DFT results

N-decorated O vacancy near the interface of amorphous HfO2 on amorphous InGa3Zn2O8, d_int = 2.0 Å (in a-HfO2, from interface #1) / hybrid DFT (HSE06) (remark: one site in one model; shallow levels aren't counted; the defect moves or rebonds away from this site; includes a wider rearrangement of the stack; a more oxidized form may be more stable) / stable charge state at the VBM of amorphous InGa3Zn2O8: 5 e
N_O defect near the interface between amorphous Al2O3 and the amorphous InGa3Zn2O8 beneath it, layer: amorphous InGa3Zn2O8, distance from interface 1: 2.5 Å, bonded atoms: 2 Ga + 2 Zn / DFT (r2SCAN) (remark: one site in one model; shallow levels aren't counted; includes a wider rearrangement of the stack; a more oxidized form may be more stable) / stable charge state at the VBM of amorphous InGa3Zn2O8: 5 e / defect charge state with the Fermi level at the conduction band edge of amorphous InGa3Zn2O8: -1 e